Compound & Symmetry & Case & Method & Remark & Result \\
\hline
(2×1)-reconstructed Si(100) surface with each dimer atom capped by a single H & - & band of the rock of CH3 bonded to Si (mixed with the antisymmetric Si-C stretch of CH3 bonded to Si; the 2nd highest in wavenumber of 3 such; 2 modes per cell) at the reacting site after the step Si-H* + SiMe3(NMe2) → Si-SiMe3* + HNMe2, computational cell 1.2 nm² in area & GGA-PBEsol & the product may have lower forms & intensity-weighted band centre (harmonic) 723 cm⁻¹ \\
amorphous SiO$_{2}$ slab bearing 4.1 OH per square nanometer of surface & - & band of the umbrella of CH3 bonded to Si (2 modes per cell) at the reacting site after the step O-H* + O-SiMe2(NMe2)* → (O)2SiMe2* + HNMe2 (earlier: SiMe2(NMe2)2 binds at O-H and loses NMe2 as HNMe2), computational cell 1.5 nm² in area & r2SCAN+rVV10 & such values missed their lab check in r2SCAN+rVV10; one small patch, and a learned potential made the glass; the product may have lower forms & intensity-weighted band centre (harmonic) 1279 cm⁻¹; harmonic wavenumber after deuteration (H → D) 1021 cm⁻¹ \\
corundum (alumina) & - & substitutional carbon on the aluminum site complexed with substitutional carbon on the aluminum site, charge -4, C1 symmetry, local vibrational mode: the 3rd highest of 5, mainly a stretch of O-C & PBEsol at r2SCAN's lattice & its lab check passed, but had no case like this & harm. freq. 1143 cm⁻¹ \\
monoclinic HfO2 & P21/c & interstitial C, charge +4, C1 symmetry, local vibrational mode: the 2nd highest of 4 & r²SCAN & its lab check passed, but had no case like this; the structure may be metastable in r2SCAN & harm. freq. 1022 cm⁻¹; harmonic LVM frequency (defect carbon as ¹³C instead of ¹²C) 991 cm⁻¹; ω$_{harm}$ (¹⁶O→¹⁸O, one O at 1.39 Å from defect C) 1016 cm⁻¹ \\
4H-SiC & P63mc & C on Si's site next to interstitial C, 4H polytype, charge +2, Cs symmetry, local vibrational mode: the 2nd highest of 5 & RPBE at r2SCAN's lattice & - & harm. freq. 1171 cm⁻¹ \\
β-Si$_{3}$N$_{4}$(10$\bar{1}$0) surface terminated with 4.5 NH$_{2}$ and 4.5 NH per nm² & - & band of the Si-N stretch of NH2 bonded to Si (mixed with the motion of the slab's own bonds; 3 modes per cell), computational cell 1.3 nm² in area & GGA-PBEsol & such values missed their lab check in r2SCAN+rVV10 & intensity-weighted band centre (harmonic) 847 cm⁻¹ \\
diamond-cubic Ge & Fd-3m & O on Ge's site, at the measured lattice, charge -2, Cs symmetry, local vibrational mode: the highest of 2, an asymmetric Ge-O-Ge stretch & GGA-PBEsol & - & harmonic mode frequency ω (64-site supercell, Brillouin zone sampled at one point) 579 cm⁻¹ \\